Within r²SCAN, a Si dopant on an Y site paired with a F dopant on an O site in C-type Y<sub>2</sub>O<sub>3</sub> (charge -2, C1 symmetry, local vibrational mode: the highest of 2 found about its light atoms, mainly a stretch of O-Si) (remark: the structure may be metastable in r2SCAN) is found to have a share of the mode's kinetic energy (on an O 1.77 Å from the defect's Si) of 0.50, a share of the mode's kinetic energy (on the defect's Si) of 0.18 and a share of the mode's kinetic energy (on a nearby O) of 0.06. A S dopant on a P site paired with a P-on-In antisite defect in InP (charge +1, C3v symmetry, local vibrational mode: the 6th highest of 6 found about its light atoms, 2-fold degenerate, in a phonon gap) was studied in r²SCAN (remark: further local modes may be missing), where its share of the mode's kinetic energy (on the defect's P) equals 0.13, its share of the mode's kinetic energy (on the defect's S) equals 0.09, its share of the mode's kinetic energy (on a P 2.27 Å from the defect's P, the highest in share of 3 such) equals 0.06, its share of the mode's kinetic energy (on a P 2.27 Å from the defect's P, the 2nd highest in share of 3 such) equals 0.05, its share of the mode's kinetic energy (on an In 2.52 Å from the defect's S, the highest in share of 3 such) equals 0.05 and its share of the mode's kinetic energy (on an In 2.52 Å from the defect's S, the 2nd highest in share of 3 such) equals 0.05. A vacancy on the As sublattice paired with a Si dopant on an As site in GaAs (charge 0, C1 symmetry, local vibrational mode: the highest of 3) was studied in r²SCAN, where its share of the mode's kinetic energy (on the defect's Si) equals 0.79, its share of the mode's kinetic energy (on a Ga 2.35 Å from the defect's Si) equals 0.12, its share of the mode's kinetic energy (on a Ga 2.37 Å from the defect's Si, the higher in share of 2 such) equals 0.04, its share of the mode's kinetic energy (on a Ga 2.37 Å from the defect's Si, the lower in share of 2 such) equals 0.03 and its angle of the motion from a ⟨100⟩ direction (for the defect's Si) equals 15 degrees. S on C's site next to interstitial N in 4H-SiC (P63mc) (4H polytype, charge +1, C1 symmetry, local vibrational mode: the highest of 2 found about its light atoms, an asymmetric C-N-Si stretch) was studied in r²SCAN, where its share of the mode's kinetic energy (on the defect's N) equals 0.68, its share of the mode's kinetic energy (on a C 1.43 Å from the defect's N) equals 0.24, its share of the mode's kinetic energy (on a Si 1.64 Å from the defect's N) equals 0.06 and its angle of the motion from the c axis (for the defect's N) equals 70 degrees. A B dopant on a Mg site paired with a B dopant on a Mg site in MgO (charge +2, Ci symmetry, local vibrational mode: the 8th highest of 8, shared by the defect's B and B) was studied in r²SCAN, where its share of the mode's kinetic energy (on an O 1.38 Å from the defect's B, the lower in share of 2 such) equals 0.04, its share of the mode's kinetic energy (on an O 1.41 Å from the defect's B, the lower in share of 2 such) equals 0.04 and its angle of the motion from a ⟨111⟩ direction (for the other of the defect's two B) equals 2 degrees. A vacancy on the Zn sublattice paired with a S dopant on an O site in ZnO (charge 0, Cs symmetry, local vibrational mode: the highest of 4 found about its light atoms, mainly a stretch of O-S) was studied in r²SCAN (remark: may lie within the host's longitudinal optical band), where its share of the mode's kinetic energy (on an O 1.75 Å from the defect's S) equals 0.45, its share of the mode's kinetic energy (on the defect's S) equals 0.20, its share of the mode's kinetic energy (on a nearby O) equals 0.09 and its angle of the motion from the c axis (for the defect's S) equals 27 degrees. Within r²SCAN, a Be interstitial paired with a Fe dopant on a Ga site in GaN (charge +1, Cs symmetry, local vibrational mode: the 3rd highest of 7, in a phonon gap) is found to have a share of the mode's kinetic energy (on an N 1.64 Å from the defect's Be, the higher in share of 2 such) of 0.33, a share of the mode's kinetic energy (on an N 1.64 Å from the defect's Be, the lower in share of 2 such) of 0.31, a share of the mode's kinetic energy (on the defect's Be) of 0.10 and a share of the mode's kinetic energy (on an N 1.79 Å from the defect's Be) of 0.04. A vacancy on the La sublattice paired with a N dopant on an O site in A-La<sub>2</sub>O<sub>3</sub> (charge +2, at a 4-fold site of O, C1 symmetry, local vibrational mode: the highest of 3, mainly a stretch of O-N) was studied in r²SCAN, where its share of the mode's kinetic energy (on the defect's N) equals 0.52, its share of the mode's kinetic energy (on an O 1.25 Å from the defect's N) equals 0.39, its share of the mode's kinetic energy (on an O 1.27 Å from the defect's N) equals 0.09 and its angle of the motion from the c axis (for the defect's N) equals 76 degrees. Within r²SCAN, Cl on S's site next to interstitial H in 2H-MoS2 (P63/mmc) (2H polytype, at the measured lattice, charge -1, Cs symmetry, local vibrational mode: the 4th highest of 4, mostly of atoms other than the defect's H, in a phonon gap) is found to have a share of the mode's kinetic energy (on a Cl 2.08 Å from the defect's H) of 0.61, a share of the mode's kinetic energy (on a nearby Mo) of 0.09 and a share of the mode's kinetic energy (on a Mo 1.79 Å from the defect's H) of 0.02. Within r²SCAN, C on O's site next to N on O's site in HfO2 (Pca21) (charge 0, at a 4-fold site of O, C1 symmetry, local vibrational mode: the only one, mainly a stretch of N-C) is found to have a share of the mode's kinetic energy (on the defect's C) of 0.57 and a share of the mode's kinetic energy (on the defect's N) of 0.42. A H interstitial paired with a C dopant on an As site in cubic BAs (charge -1, C3v symmetry, local vibrational mode: the 3rd highest of 7 found about its light atoms, 2-fold degenerate) was studied in r²SCAN (remark: further local modes may be missing), where its share of the mode's kinetic energy (on the defect's C) equals 0.61, its share of the mode's kinetic energy (on a B 1.64 Å from the defect's C, the highest in share of 3 such) equals 0.13, its share of the mode's kinetic energy (on a B 1.64 Å from the defect's C, the 2nd highest in share of 3 such) equals 0.13 and its share of the mode's kinetic energy (on a B 1.64 Å from the defect's C, the 3rd highest in share of 3 such) equals 0.13. Within r²SCAN, N on O's site next to a vacancy of O in α-Al2O3 (R-3c) (charge +3, C2 symmetry, local vibrational mode: the only one) is found to have a share of the mode's kinetic energy (on the defect's N) of 0.80, a share of the mode's kinetic energy (on an Al 1.80 Å from the defect's N, the higher in share of 2 such) of 0.09, a share of the mode's kinetic energy (on an Al 1.80 Å from the defect's N, the lower in share of 2 such) of 0.09 and an angle of the motion from the c axis (for the defect's N) of 1 degrees. Within r²SCAN, a Si dopant on a Hf site paired with a C dopant on an O site in ZrHfO<sub>4</sub> (No. 7) (polar orthorhombic phase, Hf and Zr in alternate (001) planes, charge +2, at a 4-fold site of O, C1 symmetry, local vibrational mode: the 2nd highest of 3, mainly a stretch of O-Si) (remark: may lie within the host's longitudinal optical band) is found to have a share of the mode's kinetic energy (on an O 1.69 Å from the defect's Si) of 0.42, a share of the mode's kinetic energy (on the defect's Si) of 0.23, a share of the mode's kinetic energy (on the defect's C) of 0.04 and a share of the mode's kinetic energy (on an O 1.82 Å from the defect's Si) of 0.02. Within r²SCAN, a vacancy on the Ga sublattice paired with a N dopant on a P site in GaP (charge -3, C3v symmetry, local vibrational mode: the highest of 2, 2-fold degenerate) is found to have a share of the mode's kinetic energy (on the defect's N) of 0.92, a share of the mode's kinetic energy (on a Ga 1.92 Å from the defect's N, the highest in share of 3 such) of 0.03, a share of the mode's kinetic energy (on a Ga 1.92 Å from the defect's N, the 2nd highest in share of 3 such) of 0.03 and a share of the mode's kinetic energy (on a Ga 1.92 Å from the defect's N, the 3rd highest in share of 3 such) of 0.03. A Te dopant on a Sb site paired with a Si dopant on a Sb site in GaSb (charge 0, Cs symmetry, local vibrational mode: the 3rd highest of 3) was studied in r²SCAN, where its share of the mode's kinetic energy (on the defect's Si) equals 0.79, its share of the mode's kinetic energy (on a Ga 2.44 Å from the defect's Si) equals 0.14, its share of the mode's kinetic energy (on a Ga 2.42 Å from the defect's Si) equals 0.06 and its angle of the motion from a ⟨110⟩ direction (for the defect's Si) equals 16 degrees. Within r²SCAN, a H interstitial paired with an Al dopant on a Sc site in cubic Sc<sub>2</sub>O<sub>3</sub> (No. 206) (charge +1, C1 symmetry, local vibrational mode: the 3rd highest of 3, a bend or wag of H across its bond to O) is found to have a share of the mode's kinetic energy (on the defect's H) of 0.91, a share of the mode's kinetic energy (on an O 0.99 Å from the defect's H) of 0.03 and an angle of the motion from a ⟨110⟩ direction (for the defect's H) of 8 degrees.